DFT results

compound & space group & case & method & remark & energy difference ΔE with respect to the I$\bar{4}$ arrangement having 100% dissimilar-atom pairs [meV/atom] \\
\hline
CaAgAsS$_{4}$ & C2 & - & DFT-r2SCAN & doubtful: the cells may differ in a second way, such as a distortion that only some of them made, so their differences needn't come from the stated change & -30.47 \\
KGaSiS$_{4}$ & I$\bar{4}$ & ordered I$\bar{4}$ structure with 33% unlike-atom pairs & DFT-HSE06 & - & 59.19 \\
LiBGeS$_{4}$ & C2 & - & MS1 & doubtful: it includes the strain energy of another functional's geometry & 141.2 \\
Rb$_{2}$CdGeSe$_{4}$ & C2 & - & vdW-DF3-opt1 & doubtful: it includes the strain energy of another functional's geometry & 41.05 \\
PbCuAsS$_{4}$ & I$\bar{4}$ & ordered I$\bar{4}$ structure with 33% unlike-atom pairs & BEEF-vdW & doubtful: it includes the strain energy of another functional's geometry & 87.64 \\
KGaGeO4 & I-4 & I-4 order with 33% unlike pairs & DFT (LDA) & doubtful: it includes the strain energy of another functional's geometry & 66.28 \\
AgAlGeO$_{4}$ & I$\bar{4}$ & ordered I$\bar{4}$ structure with 33% unlike-atom pairs & DFT-r2SCAN & - & 53.43 \\
KNaCdSnS$_{4}$ & I$\bar{4}$ & ordered I$\bar{4}$ structure with 33% unlike-atom pairs & WC & doubtful: it includes the strain energy of another functional's geometry & 117.0 \\